Calculated properties

According to r2SCAN+rVV10, the 151Eu Mössbauer parameters of EuGa2Se2S2 in Cccm has a europium isomer shift referenced to EuF3 of -13.4 mm/s, a europium nuclear quadrupole coupling e²Qq of 7.41 mm/s, a V_zz at the Eu nucleus of 5.90 ×10²¹ V/m² and an asymmetry parameter of the electric field gradient at Eu of 0.10. At the r2SCAN+rVV10 level, the 151Eu Mössbauer parameters of RbEuPSe4 in P21/m shows a europium isomer shift referenced to EuF3 of -12.2 mm/s, a europium nuclear quadrupole coupling e²Qq of -9.22 mm/s, a V_zz at the Eu nucleus of -7.33 ×10²¹ V/m² and an asymmetry parameter of the electric field gradient at Eu of 0.58. At the r²SCAN level, the 151Eu Mössbauer parameters of Eu in Cmme shows a europium isomer shift referenced to EuF3 of -6.2 mm/s, a europium nuclear quadrupole coupling e²Qq of 1.60 mm/s, a V_zz at the Eu nucleus of 1.28 ×10²¹ V/m² and an asymmetry parameter of the electric field gradient at Eu of 0.16. At the r²SCAN level, the 151Eu Mössbauer spectrum of EuBi3V4O16 in P-4m2 shows a europium isomer shift referenced to EuF3 of 1.2 mm/s. According to r²SCAN, the 151Eu Mössbauer spectrum of CeEuAgSi3 in Fmmm has a europium isomer shift referenced to EuF3 of -9.3 mm/s. According to r²SCAN, the 151Eu Mössbauer parameters of Cs2EuV4O12 in P4/mmm has a europium isomer shift referenced to EuF3 of -8.8 mm/s. According to r2SCAN+rVV10, the 151Eu Mössbauer spectrum of CsEuMgTe3 in Cmcm has a europium isomer shift referenced to EuF3 of -5.7 mm/s, a europium nuclear quadrupole coupling e²Qq of 2.43 mm/s, a V_zz at the Eu nucleus of 1.93 ×10²¹ V/m² and an asymmetry parameter of the electric field gradient at Eu of 0.89. At the r²SCAN level, the 151Eu Mössbauer spectrum of Ba3EuNb2O9 in P-3m1 shows a europium isomer shift referenced to EuF3 of -5.8 mm/s. At the r²SCAN level, the 151Eu Mössbauer parameters of KNaEuTaO5 in P4/nmm shows a europium isomer shift referenced to EuF3 of 0.3 mm/s. According to r2SCAN+rVV10, the 151Eu Mössbauer spectrum of SrEuCl4 in P4/mmm has a europium isomer shift referenced to EuF3 of -14.8 mm/s, a europium nuclear quadrupole coupling e²Qq of 0.24 mm/s, a V_zz at the Eu nucleus of 0.187 ×10²¹ V/m² and an asymmetry parameter of the electric field gradient at Eu of 0.00. At the r2SCAN+rVV10 level, the 151Eu Mössbauer parameters of EuYAuTe3 in Cmcm shows a europium isomer shift referenced to EuF3 of -13.2 mm/s, a europium nuclear quadrupole coupling e²Qq of -5.92 mm/s, a V_zz at the Eu nucleus of -4.71 ×10²¹ V/m² and an asymmetry parameter of the electric field gradient at Eu of 0.13. According to r²SCAN, the 151Eu Mössbauer parameters of EuAl2As2O7 in R32 has a europium isomer shift referenced to EuF3 of -14.6 mm/s, a europium nuclear quadrupole coupling e²Qq of -7.60 mm/s, a V_zz at the Eu nucleus of -6.05 ×10²¹ V/m² and an asymmetry parameter of the electric field gradient at Eu of 0.00. At the r²SCAN level, the 151Eu Mössbauer parameters of Cs2EuF6 in P-3m1 shows a europium isomer shift referenced to EuF3 of 10.4 mm/s. According to r²SCAN, the 151Eu Mössbauer parameters of RbEuP4O12 in P21/c has a europium isomer shift referenced to EuF3 of 1.6 mm/s. According to r²SCAN, the 151Eu Mössbauer parameters of Rb3Eu(PO4)2 in P-3m1 has a europium isomer shift referenced to EuF3 of 0.8 mm/s. According to r2SCAN+rVV10, the 151Eu Mössbauer parameters of Na3Sr2EuBiP2 in Amm2 has a europium isomer shift referenced to EuF3 of -11.4 mm/s, a europium nuclear quadrupole coupling e²Qq of 18.03 mm/s, a V_zz at the Eu nucleus of 14.3 ×10²¹ V/m² and an asymmetry parameter of the electric field gradient at Eu of 0.08. At the r²SCAN level, the 151Eu Mössbauer parameters of EuCu3Mn4O12 in Im-3 shows a europium isomer shift referenced to EuF3 of -2.6 mm/s. At the r2SCAN+rVV10 level, the 151Eu Mössbauer parameters of Na3SrEu2Sb3 in Amm2 shows a europium isomer shift referenced to EuF3 of -11.5 mm/s, a europium nuclear quadrupole coupling e²Qq of 12.85 mm/s, a V_zz at the Eu nucleus of 10.2 ×10²¹ V/m² and an asymmetry parameter of the electric field gradient at Eu of 0.05. At the r²SCAN level, the 151Eu Mössbauer parameters of pyrochlore Eu2Ti2O7 shows a europium isomer shift referenced to EuF3 of 0.7 mm/s. At the r²SCAN level, the 151Eu Mössbauer spectrum of EuIr4In2Ge4 in I-42m shows a europium isomer shift referenced to EuF3 of -10.6 mm/s, a europium nuclear quadrupole coupling e²Qq of 6.45 mm/s, a V_zz at the Eu nucleus of 5.13 ×10²¹ V/m² and an asymmetry parameter of the electric field gradient at Eu of 0.00. At the r2SCAN+rVV10 level, the 151Eu Mössbauer parameters of EuYbHg2Bi4 in I4mm shows a europium isomer shift referenced to EuF3 of -10.4 mm/s, a europium nuclear quadrupole coupling e²Qq of 2.90 mm/s, a V_zz at the Eu nucleus of 2.31 ×10²¹ V/m² and an asymmetry parameter of the electric field gradient at Eu of 0.04. At the r2SCAN+rVV10 level, the 151Eu Mössbauer parameters of CsEuAg2Te4 in P4mm shows a europium isomer shift referenced to EuF3 of -11.2 mm/s, a europium nuclear quadrupole coupling e²Qq of 2.86 mm/s, a V_zz at the Eu nucleus of 2.28 ×10²¹ V/m² and an asymmetry parameter of the electric field gradient at Eu of 0.00. According to r2SCAN+rVV10, the 151Eu Mössbauer spectrum of CaEuTe2 in R-3m has a europium isomer shift referenced to EuF3 of -12.1 mm/s, a europium nuclear quadrupole coupling e²Qq of -0.49 mm/s, a V_zz at the Eu nucleus of -0.39 ×10²¹ V/m² and an asymmetry parameter of the electric field gradient at Eu of 0.00. According to r²SCAN, the 151Eu Mössbauer parameters of EuBi2O4Br in P4/mmm has a europium isomer shift referenced to EuF3 of 1.4 mm/s.